When a sheet of H2P2ZrO6 (P-3) (2-layer-thick film) is calculated with HISS, the computed lowest direct bandgap is 7.407 eV and the direction-averaged hole mass mh (harmonic mean) is 2.307 mₑ.

We ran hybrid DFT (HSE06) on MgCd3SSe3 (Pm) (remark: doubtful: it includes the strain energy of another functional's geometry) and found that its formation energy per atom is -0.92 eV per atom.

We ran DFT-LDA on the (001) surface of Cr2As (P4/nmm) (6.2 Å film) and found that its computed electronic band gap is 0.00 eV.

When a (110)-oriented surface of B4CO4 (I-4) (4.0 Å thick film) is calculated with r2SCAN+D4, the ionization energy is 7.79 eV.

When a neutral missing silicon atom (VSi) (site 3 of 4) in Sn2Si4C3Ge3 (Pm) (24-atom supercell, referenced to the pure elements) is calculated with DFT (r2SCAN), the formation energy is -0.03 eV.

When a (010)-oriented surface of Sr2ZnNBi (P21/m) (8.4 Å thick film) is calculated with SCAN+rVV10, the ionization energy is 3.67 eV.

We ran DFT (r2SCAN) on TiSiC2 (R3m) and found that its formation energy per atom is -0.28 eV per atom.

We ran hybrid DFT (HSE06) on a manganese-on-chromium substitution (MnCr) in CrAl (Fd-3m) (substitution level 1/16) and found that its computed energy of the lowest unoccupied state relative to the highest occupied state is 0.000 eV.